Al3PAsSb (Cm) was studied in hybrid DFT (HSE06), where its volume per atom equals 24.1 A^3/atom. Ba3ZnN2O (P4/mmm) was studied in revM06, where its calculated Eg (direct) equals 2.781 eV. FrAlS2 (C2/c) was studied in r²SCAN+rVV10, where its direction-averaged hole mass mh (harmonic mean) equals 1.930 m_0. PdNiIn2 (Fm-3m) was studied in DFT-PBEsol, where its formation energy per atom equals -0.30 eV atom⁻¹.